Simulation summary

We ran HSE06 on r2SCAN geometries on a Ga atom (bonded to 4 O; to 5 O without the defect; 2.52 Å from the defect) at an O vacancy holding one H (charge +1; as H on metal; the missing O was bonded to 1 In and 2 Ga; nearest metals Ga at 1.9 Å, In at 2.3 Å, Ga at 2.5 Å, Ga at 2.8 Å and Ga at 3.5 Å) in amorphous indium gallium oxide with an atomic In:Ga ratio of 1:2 (remark: such values missed their lab check; a learned potential made the glass) and found that its quadrupole coupling C_Q of ⁷¹Ga is 32.4 MHz.

When a Ga atom (bonded to 4 O; 2.49 Å from the defect) at an O vacancy (charge +2; the missing O was bonded to 1 In, 1 Ga and 2 Zn; nearest metals Zn at 2.2 Å, Zn at 2.4 Å, Ga at 2.5 Å, In at 2.6 Å and Ga at 3.5 Å) in amorphous InGaZnO4 is calculated with LAK on r2SCAN geometries (remark: such values missed their lab check; a learned potential made the glass; the sign means little, as η is near 1), the quadrupole coupling C_Q of ⁷¹Ga is -16.9 MHz.

We ran HSE06 on r2SCAN geometries on a Ga atom (bonded to 4 O; 2.80 Å from the defect) at interstitial H (charge -1; as a hydroxyl; nearest metals Zn at 2.4 Å, Zn at 2.5 Å, Zn at 2.5 Å, Zn at 2.6 Å and Ga at 2.8 Å) in amorphous gallium zinc oxide with an atomic Ga:Zn ratio of 1:5 (remark: such values missed their lab check; a learned potential made the glass; metals trap two of the electrons, and in HSE06 such forms are almost never as stable as charge +1; includes a lasting rearrangement of the glass) and found that its quadrupole coupling C_Q of ⁷¹Ga is -14.6 MHz.

We ran r²SCAN on a Ga atom (bonded to 5 O; 3.88 Å from the defect) at interstitial H (charge +1; as a hydroxyl; nearest metals Ga at 2.4 Å, Zn at 2.4 Å, Zn at 2.5 Å, Zn at 2.9 Å and Zn at 3.0 Å) in amorphous Ga-Zn oxide (Ga:Zn = 1:2) (remark: such values missed their lab check; a learned potential made the glass; includes a lasting rearrangement of the glass) and found that its quadrupole coupling C_Q of ⁷¹Ga is 27.5 MHz and its field-gradient asymmetry η is 0.47.

We ran HSE06 on r2SCAN geometries on a Ga atom (bonded to 5 O; 3.86 Å from the defect) at an O vacancy holding one H (charge +1; as H on metal; the missing O was bonded to 1 In and 2 Ga; nearest metals Ga at 1.7 Å, In at 2.2 Å, Ga at 2.8 Å, Ga at 3.0 Å and Ga at 3.3 Å) in amorphous indium gallium oxide with an atomic In:Ga ratio of 1:5 (remark: such values missed their lab check; a learned potential made the glass; includes a lasting rearrangement of the glass; the sign means little, as η is near 1) and found that its quadrupole coupling C_Q of ⁷¹Ga is 10.8 MHz.

When a Ga atom (bonded to 4 O; 2.84 Å from the defect) at an O vacancy holding one H (charge +1; as H on metal; the missing O was bonded to 2 Ga and 1 Zn; nearest metals Ga at 1.8 Å, Zn at 2.0 Å, Ga at 2.8 Å, Zn at 3.3 Å and Ga at 3.5 Å) in amorphous 1:3:2 indium-gallium-zinc oxide is calculated with HSE06 on r2SCAN geometries (remark: such values missed their lab check; a learned potential made the glass; includes a lasting rearrangement of the glass), the quadrupole coupling C_Q of ⁷¹Ga is 23.5 MHz.

When a Ga atom (bonded to 5 O at 1.85 to 2.15 Å) in amorphous 1:4:1 indium-gallium-zinc oxide (undefected host, quenched structure no. 5) is calculated with HSE06 on r2SCAN geometries (remark: such values missed their lab check; a learned potential made the glass), the quadrupole coupling C_Q of ⁷¹Ga is 13.5 MHz.

When a Ga atom (bonded to 5 O; to 4 O without the defect; 2.51 Å from the defect) at interstitial H (charge +1; as a hydroxyl; nearest metals Ga at 2.5 Å, Ga at 2.5 Å, Zn at 2.9 Å, In at 3.0 Å and In at 3.9 Å) in amorphous 1:2:1 indium-gallium-zinc oxide is calculated with HSE06 on r2SCAN geometries (remark: such values missed their lab check; a learned potential made the glass; the sign means little, as η is near 1), the quadrupole coupling C_Q of ⁷¹Ga is 21.2 MHz.

When a Ga atom (bonded to 4 O; 2.67 Å from the defect) at interstitial H (charge +1; as a hydroxyl; nearest metals Ga at 2.4 Å, Ga at 2.7 Å, In at 2.8 Å, In at 2.8 Å and In at 2.8 Å) in amorphous indium gallium oxide with an atomic In:Ga ratio of 1:1 is calculated with LAK on r2SCAN geometries (remark: such values missed their lab check; a learned potential made the glass), the quadrupole coupling C_Q of ⁷¹Ga is 22.2 MHz.

We ran HSE06 on r2SCAN geometries on a Ga atom (bonded to 4 O; to 5 O without the defect; 2.34 Å from the defect) at an O vacancy with one H 2.8 Å away (charge -1; as H on metal; the missing O was bonded to 3 Ga; the metals nearest to the vacant site are Ga at 1.5 Å, Ga at 1.6 Å, Ga at 2.3 Å, Ga at 2.9 Å and Ga at 3.1 Å) in amorphous Ga-Zn oxide (Ga:Zn = 5:1) (remark: such values missed their lab check; a learned potential made the glass; metals trap two of the electrons) and found that its quadrupole coupling C_Q of ⁷¹Ga is 24.8 MHz.

When a Ga atom (bonded to 4 O; 3.78 Å from the defect) at interstitial H (charge -1; as a hydroxyl; nearest metals Ga at 2.3 Å, Zn at 2.4 Å, Ga at 2.5 Å, Ga at 2.5 Å and Zn at 2.7 Å) in amorphous Ga-Zn oxide (Ga:Zn = 2:1) is calculated with HSE06 on r2SCAN geometries (remark: such values missed their lab check; a learned potential made the glass; metals trap two of the electrons; includes a lasting rearrangement of the glass), the quadrupole coupling C_Q of ⁷¹Ga is 17.5 MHz.

We ran HSE06 on r2SCAN geometries on a Ga atom (bonded to 4 O at 1.77 to 1.89 Å) in amorphous In-Ga oxide (In:Ga = 2:1) (defect-free, quenched sample 4) (remark: such values missed their lab check; a learned potential made the glass) and found that its quadrupole coupling C_Q of ⁷¹Ga is 24.6 MHz.

When a Ga atom (bonded to 4 O; 3.34 Å from the defect) at interstitial H (charge -1; as a hydroxyl; nearest metals Ga at 2.4 Å, Ga at 2.5 Å, Ga at 2.7 Å, Ga at 3.3 Å and Ga at 3.3 Å) in amorphous Ga2O3 is calculated with HSE06 on r2SCAN geometries (remark: such values missed their lab check; a learned potential made the glass; metals trap two of the electrons; includes a lasting rearrangement of the glass), the quadrupole coupling C_Q of ⁷¹Ga is -20.1 MHz.

We ran r²SCAN on a Ga atom (bonded to 4 O at 1.83 to 1.88 Å) (the higher in coupling of 2 such) in amorphous In-Ga-Zn oxide (In:Ga:Zn = 2:3:1) (defect-free, quenched sample 5) (remark: such values missed their lab check; a learned potential made the glass) and found that its quadrupole coupling C_Q of ⁷¹Ga is 11.7 MHz and its field-gradient asymmetry η is 0.77.

When a Ga atom (bonded to 4 O at 1.79 to 1.89 Å) in amorphous In-Ga oxide (In:Ga = 3:1) (defect-free, quenched sample 5) is calculated with HSE06 on r2SCAN geometries (remark: such values missed their lab check; a learned potential made the glass), the quadrupole coupling C_Q of ⁷¹Ga is -15.3 MHz.

We ran HSE06 on r2SCAN geometries on a Ga atom (bonded to 4 O; 3.11 Å from the defect) at an O vacancy holding one H (charge -1; as H on metal; the missing O was bonded to 3 In; nearest metals In at 2.1 Å, In at 2.6 Å, In at 2.6 Å, Ga at 2.6 Å and Ga at 3.1 Å) in amorphous 2:1:3 indium-gallium-zinc oxide (remark: such values missed their lab check; a learned potential made the glass; the structure isn't a minimum in HSE06; it may ionize in a larger cell; metals trap two of the electrons, and in HSE06 such forms are almost never as stable as charge +1; the sign means little, as η is near 1) and found that its quadrupole coupling C_Q of ⁷¹Ga is 20.6 MHz.